{"compound": "SiH3SiH2 adsorbed at Ru(10-15) with 2.4 nm⁻² of pre-adsorbed Me-amd", "system": "1.69 nm² cell, Me-amd: N,N'-dimethylacetamidinate", "method": "RPBE//rev-vdW-DF2", "remark": "the same calculation in rev-vdW-DF2 missed its lab check on clean surfaces; an adsorbate has partly split; an adsorbed state may be short-lived; the clean surface was searched harder than the layer; the clean surface's cell may differ in width", "change in adsorption energy from the clean surface (positive if weaker) [eV]": 1.59}
{"compound": "SiH2I2 adsorbed on the mixed cobalt/silicon-terminated (100) face of CoSi already covered with 8.5 chlorine atoms per square nanometer", "system": "1.17 nm² cell", "method": "optB88-vdW//rev-vdW-DF2", "remark": "the same calculation in rev-vdW-DF2 missed its lab check on clean surfaces; the surface itself rearranges; it may split as it lands; an adsorbate has partly split; an adsorbed state may be short-lived; it binds differently on the clean surface", "change in adsorption energy from the clean surface (positive if weaker) [eV]": 1.83}
{"compound": "Ta(CH3)3Cl2 adsorbed on Si-terminated TaSi2(10-12) precovered with 6.5 CH3 per nm²", "system": "1.53 nm² cell", "method": "rev-vdW-DF2", "remark": "this method missed its lab check on clean surfaces; the surface itself rearranges; it binds differently on the clean surface", "change in adsorption energy from the clean surface (positive if weaker) [eV]": 0.78}
{"compound": "Al(CH3)2 adsorbed on the mixed aluminum/rhodium-terminated (110) face of RhAl already covered with 11.9 fluorine atoms per square nanometer", "system": "1.01 nm² cell", "method": "RPBE//rev-vdW-DF2", "remark": "the same calculation in rev-vdW-DF2 missed its lab check on clean surfaces; the surface itself rearranges; the layer rearranges into a lower form than its reference; an adsorbed state may be short-lived; the layer has a lower arrangement that the search missed; may include a further rebuilding of the surface; it binds differently on the clean surface", "change in adsorption energy from the clean surface (positive if weaker) [eV]": -1.37}
{"compound": "CHOH adsorbed at Ir(111) with 2.5 nm⁻² of pre-adsorbed Me-amd", "system": "1.61 nm² cell, Me-amd: N,N'-dimethylacetamidinate", "method": "RPBE//rev-vdW-DF2", "remark": "the same calculation in rev-vdW-DF2 missed its lab check on clean surfaces; the clean surface's cell may differ in width", "change in adsorption energy from the clean surface (positive if weaker) [eV]": 0.26}
{"compound": "SiH3Cl adsorbed at 1.3 iPr-amd nm⁻² precoverage on the Si-terminated CoSi2(111) surface", "system": "1.49 nm² cell, iPr-amd: N,N'-diisopropylacetamidinate", "method": "optB88-vdW//rev-vdW-DF2", "remark": "the same calculation in rev-vdW-DF2 missed its lab check on clean surfaces; the clean surface's cell may differ in width", "change in adsorption energy from the clean surface (positive if weaker) [eV]": -0.13}
{"compound": "MoCl4 on NH-precovered Mo(321) (12.6 NH/nm²)", "system": "1.11 nm² cell", "method": "rev-vdW-DF2", "remark": "this method missed its lab check on clean surfaces; it may split as it lands; an adsorbed state may be short-lived", "change in adsorption energy from the clean surface (positive if weaker) [eV]": 1.27}
{"compound": "AlCl3 adsorbed on Al-terminated θ-CuAl2(001) precovered with 2.2 Me-amd per nm²", "system": "1.83 nm² cell, Me-amd: N,N'-dimethylacetamidinate", "method": "r²SCAN+rVV10//rev-vdW-DF2", "remark": "the same calculation in rev-vdW-DF2 missed its lab check on clean surfaces; the layer has a lower arrangement that the search missed; the clean surface's cell may differ in width", "change in adsorption energy from the clean surface (positive if weaker) [eV]": -0.48}
{"compound": "Ta(CH3)3Cl2 adsorbed on the C2H5-precovered Al-terminated Al3Ta(110) surface (5.0 C2H5/nm²)", "system": "1.4 nm² cell", "method": "r²SCAN+rVV10//rev-vdW-DF2", "remark": "the same calculation in rev-vdW-DF2 missed its lab check on clean surfaces; it binds differently on the clean surface", "change in adsorption energy from the clean surface (positive if weaker) [eV]": 0.09}
{"compound": "Si2H6 on EtCp-covered Ni/Si-terminated NiSi(111) (1.9 EtCp per nm²)", "system": "1.54 nm² cell", "method": "r²SCAN+rVV10//rev-vdW-DF2", "remark": "the same calculation in rev-vdW-DF2 missed its lab check on clean surfaces; an adsorbed state may be short-lived; the clean surface's cell may differ in width; it binds differently on the clean surface", "change in adsorption energy from the clean surface (positive if weaker) [eV]": 0.16}
{"compound": "Rh(acac)(CO)2 on the Rh(111) surface with a preadsorbed Al coverage of 11.4 nm⁻²", "system": "1.57 nm² cell, acac: acetylacetonate", "method": "RPBE//rev-vdW-DF2", "remark": "the same calculation in rev-vdW-DF2 missed its lab check on clean surfaces; the surface itself rearranges; a bond is so stretched that an adsorbate may be little more than its pieces; it may split as it lands; the layer has a lower arrangement that the search missed; the search may have missed a lower arrangement of the layer; it binds differently on the clean surface", "change in adsorption energy from the clean surface (positive if weaker) [eV]": -1.66}
{"compound": "Ni(CH2CHCH2)2 adsorbed on Ni-terminated δ-Ni2Si(100) (axes b < a < c) precovered with 4.8 I per nm²", "system": "1.05 nm² cell", "method": "RPBE//rev-vdW-DF2", "remark": "the same calculation in rev-vdW-DF2 missed its lab check on clean surfaces; close to its periodic image, so may depend on the cell's size; it binds differently on the clean surface", "change in adsorption energy from the clean surface (positive if weaker) [eV]": 2.59}